Computed values

## 4H-SiC, S-S pair (S_C–S_C), polytype 4H, total charge Q = +1, local symmetry Cs
PBEsol at r2SCAN's lattice results
average S–Si bond length over 3 bonds to the defect S: 2.169 Å